ordered HfSnTe1.5S0.5Se2, sheet; LDA (remark: doubtful: it includes the strain energy of another functional's geometry); enthalpy of mixing from the two-dimensional end members HfSnS2Se2 and HfSnTe2Se2 of the same structure type 3.978 meV atom⁻¹